First-principles data

Task: estimate the DFT-r2SCAN result for a neutral Ga vacancy in CuGa3As2Te2 (P-4m2).
Answer: total magnetic moment change ΔM upon vacancy formation 0.00 Bohr magnetons